{"formula": "Cu₂O₃", "sg": "Fdd2, no. 43", "case": "(010) facet, 5.9-Å-thick slab", "xc": "r²SCAN+D3(BJ)", "calculated E_g^dir [eV]": 0.437}
{"formula": "PdTl2F6", "sg": "Fm-3m", "xc": "HSE", "calculated E_g^dir [eV]": 3.700}
{"formula": "BaSrTe2", "sg": "P4/mmm", "case": "(110) surface, 10.2 Å film", "xc": "GGA-PBEsol", "calculated E_g^dir [eV]": 1.575}
{"formula": "ordered Cd₀.₂Zn₀.₈S₀.₂Se₀.₈", "sg": "I-4m2, no. 119", "case": "(100) facet, 6.0-Å-thick slab", "xc": "HSE12", "calculated E_g^dir [eV]": 2.875}
{"formula": "AcZnPO", "sg": "P4/nmm, no. 129", "case": "(100) facet, 10.2-Å-thick slab", "xc": "GGA-PBEsol", "calculated E_g^dir [eV]": 0.954}
{"formula": "ordered In₀.₅Ga₀.₅P₀.₅Sb₀.₅", "sg": "Cm, no. 8", "case": "(010) facet, 4.2-Å-thick slab", "xc": "HSE", "calculated E_g^dir [eV]": 2.231}
{"formula": "Pb₃SeTe₂", "sg": "Pmmn, no. 59", "case": "(010) facet, 12.7-Å-thick slab", "xc": "HSE", "calculated E_g^dir [eV]": 1.489}
{"formula": "Zr₂Pt₂GaSb", "sg": "I-42d, no. 122", "xc": "HSEsol", "calculated E_g^dir [eV]": 1.394}
{"formula": "LiInSe₂", "sg": "R-3m, no. 166", "xc": "HSEsol", "calculated E_g^dir [eV]": 1.803, "expt.": "LiInSe2 (Pna21): band gap = 2.83 eV (298 K)"}
{"formula": "CsNaHgF₆", "sg": "P312, no. 149", "case": "(11-20) facet, 8.9-Å-thick slab", "xc": "DFT-LDA", "remark": "doubtful: the gap is so narrow that the bands may be crossed or inverted", "calculated E_g^dir [eV]": 0.112}
{"formula": "In2GeSTe2", "sg": "I4mm", "case": "(100) surface, 8.4 Å film", "xc": "HSEsol", "calculated E_g^dir [eV]": 0.741}
{"formula": "chalcopyrite CuBSe2", "sg": "I-42d", "xc": "HSE", "calculated E_g^dir [eV]": 2.381}
{"formula": "YSc₂N₃", "sg": "P4/nmm, no. 129", "xc": "HSE", "calculated E_g^dir [eV]": 0.977}
{"formula": "CdZn4Se2Te3", "sg": "Cm", "xc": "HSE", "calculated E_g^dir [eV]": 1.729}
{"formula": "GaAl3BAs5", "sg": "R3m", "case": "(11-20) surface, 5.8 Å film", "xc": "r²SCAN", "calculated E_g^dir [eV]": 0.175}
{"formula": "Pb₄SnSSe₄", "sg": "R3m, no. 160", "case": "(11-20) facet, 4.3-Å-thick slab", "xc": "HSE", "calculated E_g^dir [eV]": 2.023}